Calculated properties

crystal  system  method  remark  stable charge across the gap of Si [e]
O dangling bond (backed by one Si) with added H near the interface of SiO2 on Si(001) under 1.5% biaxial compression  in the amorphous SiO2, 5.4 Å away from interface 1  hybrid DFT (HSE06)  one site in one model; shallow levels aren't counted; a lower structure may be missing  0.00